We ran GGA-PBEsol on substitutional Pd on the In site in WZ InAs (dopant: Pd, 5.56%) (remark: doubtful) and found that its net magnetic moment of the simulation cell (spin only) is 0.188 μ_B and its maximum local spin moment is 0.036 μ_B.
We ran GGA-PBEsol on substitutional In on the Pb site in monoclinic BiPbO2F (space group #11) (substitution level 1/6) and found that its net magnetic moment of the simulation cell (spin only) is 1 μ_B and its maximum local spin moment is 0.142 μ_B.
We ran DD-r²SCANH on a neutral vacancy on the Zn sublattice in trigonal ZnCdMgSe3 (space group #156) (cell size N_atoms = 54) (remark: doubtful) and found that its net magnetic moment of the simulation cell (spin only) is 2 μ_B.
We ran PBEsol+U on neutral Sn on the Mn site (site 1 of 2) in rhombohedral SnMn2MgO6 (space group #146) (cell size N_atoms = 40) and found that its net magnetic moment of the simulation cell (spin only) is 29 μ_B and its maximum local spin moment is 4.478 μ_B.
We ran r2SCAN meta-GGA on As substituting for O (next to 3 Ca and 3 Mg) in Ca2MgO3 (space group P-3m1) (1 in 12) and found that its net magnetic moment of the simulation cell (spin only) is 1 μ_B and its maximum local spin moment is 0.379 μ_B.
We ran r²SCAN+D3(BJ)-ATM on substitutional Mo on the Ag site (5-fold site) in tetragonal Ag6GeSO8 (space group #141) (substitution level 1/12) (remark: doubtful: the run may have ended in a false, metastable or unconverged electronic or spin state) and found that its net magnetic moment of the simulation cell (spin only) is 1 μ_B and its maximum local spin moment is 0.523 μ_B.
We ran r2SCAN meta-GGA on Li substituting for Ta in Ba2LaTaO6 (space group R-3) (1 in 4) and found that its net magnetic moment of the simulation cell (spin only) is 4 μ_B and its maximum local spin moment is 0.500 μ_B.
When Bi substituting for W (5-fold site) in La2W2O9 (space group P-1) (1 in 4) is calculated with TASK, the net magnetic moment of the simulation cell (spin only) is 1 μ_B and the maximum local spin moment is 0.540 μ_B.
When a neutral vacancy on the Te sublattice (site 2 of 8) in trigonal VMoW2Te8 (space group #156) (cell size N_atoms = 36) is calculated with r2SCAN meta-GGA, the net magnetic moment of the simulation cell (spin only) is 5 μ_B and the maximum local spin moment is 1.986 μ_B.
We ran r2SCAN meta-GGA on H substituting for O (site 5 of 8) in BaHf2O5 (space group C2/m) (1 in 30) (remark: doubtful) and found that its net magnetic moment of the simulation cell (spin only) is 0.333 μ_B and its maximum local spin moment is 0.035 μ_B.
When substitutional Cu on the Cr site in tetragonal CrBaS2 (space group #129) (substitution level 1/8) is calculated with GGA-PBEsol, the net magnetic moment of the simulation cell (spin only) is 3.031 μ_B and the maximum local spin moment is 3.032 μ_B.
We ran rev-vdW-DF2 on substitutional Nb on the Zr site (next to 4 S and 2 Se) in monoclinic ZrSSe (space group #6) (substitution level 1/8) (remark: doubtful) and found that its net magnetic moment of the simulation cell (spin only) is 0.998 μ_B and its maximum local spin moment is 0.548 μ_B.
When a neutral vacancy on the Mg sublattice (site 3 of 3) in monoclinic ordered Mg0.75Zn0.25O (space group #12) (cell size N_atoms = 32) is calculated with EV93 (remark: doubtful: the moment doesn't fit the electron count, so bands are partly filled on this k-mesh), the net magnetic moment of the simulation cell (spin only) is 0.730 μ_B and the maximum local spin moment is 0.144 μ_B.
We ran GGA-PBEsol on Al substituting for Bi in SrBi2O6 (space group P-31m) (1 in 6) and found that its net magnetic moment of the simulation cell (spin only) is 2 μ_B and its maximum local spin moment is 0.271 μ_B.
We ran r2SCAN meta-GGA on a neutral vacancy on the Ba sublattice (site 1 of 2) in orthorhombic PbTi2Ba3O9 (space group #38) (cell size N_atoms = 30) (remark: doubtful) and found that its net magnetic moment of the simulation cell (spin only) is 2 μ_B.
When substitutional Ru on the W site in β-WO3 (space group #60) (substitution level 1/8) is calculated with r2SCAN meta-GGA, the net magnetic moment of the simulation cell (spin only) is 2 μ_B.